Crystal; Symmetry; Functional; Remark; Result
IrTe2Br; R3m; r²SCAN+rVV10; -; formation energy -0.28 eV atom⁻¹
radium gadolinium chloride RaGdCl5; C2/c; r²SCAN+rVV10; -; "avg. Bader vol. (Ra) 29.4 Å³; avg. Bader vol. (Gd) 15.9 Å³; avg. Bader vol. (Cl) 28.0 Å³"
potassium silver tin chloride KAgSn2Cl6; P1; r²SCAN+rVV10; -; "electron mass in a direction 23° away from the perpendicular to the b–c plane 0.77 m0; electron effective mass in a direction tilted 13 degrees from the c axis 1.2 m0; effective electron mass along a direction 19° from [010] 2.1 m0"
strontium iridium carbide Sr3Ir2C; C2/c; r2SCAN meta-GGA; -; "strontium 4d density of states at the Fermi energy per eV per strontium atom 0.35; iridium 5d density of states at the Fermi energy per eV per iridium atom 0.36; carbon 2p density of states at the Fermi energy per eV per carbon atom 0.46"
cesium rubidium thallium fluoride Cs2RbTlF6; Fm-3m; HSE06 hybrid DFT; -; "calculated minimum direct band gap 6.11 eV; calculated band gap with SOC 5.70 eV; calculated minimum vertical band gap in the presence of SOC 6.09 eV"
C13H12ClNO; P-1; r²SCAN+rVV10; -; "energy above the convex hull 221 meV per atom; cohesive energy (E_coh) 5.01 eV atom⁻¹; crystallographic density D_x 1.43 g/cm3"
α-V3S; -; r2SCAN meta-GGA; -; "imaginary part of the interband dielectric function at 3 eV 20; imaginary part of the interband dielectric function at 5 eV 8.9"
tantalum iridium telluride Ta2IrTe6; C2/m; r²SCAN+rVV10; -; "zz component of the Ta electric-field-gradient tensor in its principal axis system 14.4 ×10²¹ V/m²; EFG asymmetry (Ta) 0.76; absolute value of the nuclear quadrupole coupling constant of tantalum 1107 MHz; max. NQR freq. (Ta) 223 MHz"
Y5SiSe5; C2/m; r²SCAN+rVV10; -; "yttrium 4d density of states at the Fermi energy per eV per yttrium atom 0.36; silicon 3p density of states at the Fermi energy per eV per silicon atom 0.084; selenium 4p density of states at the Fermi energy per eV per selenium atom 0.036"
iridium boride IrB3; P-6m2; r2SCAN meta-GGA; -; B_0 303 GPa
Sr-Ir-Zn compound Sr4IrZn; C2/c; r2SCAN meta-GGA; -; formation energy -0.16 eV atom⁻¹
calcium lanthanum yttrium sulfide CaLa4Y3S8; R-3m; r2SCAN meta-GGA; -; "Y–S nearest-neighbor distance 2.78 Å; Ca–S nearest-neighbor distance 2.80 Å; La–S nearest-neighbor distance 2.93 Å"
La-Ru-Sn compound La2Ru2Sn; C2/c; r2SCAN meta-GGA; -; "avg. Bader vol. (La) 22.6 Å³; avg. Bader vol. (Ru) 23.7 Å³; avg. Bader vol. (Sn) 26.1 Å³"
Sm2ZrS5; Pnma; r²SCAN shifted to the HSE06 gap; 4f levels left out; "calculated E_onset − E_g 0.57 eV; direct absorption onset at α = 10 μm⁻¹ 2.99 eV; direct absorption coefficient at 589 nm 0.12 per μm; photovoltaic efficiency limit of a 0.5 μm film from direct optical transitions 11.8 %"
gold indium antimonide Au4InSb; P2/c; r2SCAN meta-GGA; -; "imaginary part of the interband dielectric function at 0.5 eV 110; imaginary part of the interband dielectric function at 0.75 eV 76; imaginary part of the interband dielectric function at 1 eV 59; imaginary part of the interband dielectric function at 1.25 eV 43; imaginary part of the interband dielectric function at 1.5 eV 35; imaginary part of the interband dielectric function at 2 eV 18"
La-Co-Ga-Sn compound La2CoGa4Sn2; I4/mmm; r2SCAN meta-GGA; -; "number of electrons in occupied 5d states per La atom 2.4; La 5d-band center vs. E_F (occupied states) -2.79 eV; number of electrons in occupied 4f states per La atom 0.2; La 4f-band center vs. E_F (occupied states) -1.51 eV; number of electrons in occupied 3d states per Co atom 7.9; Co 3d-band center vs. E_F (occupied states) -1.92 eV"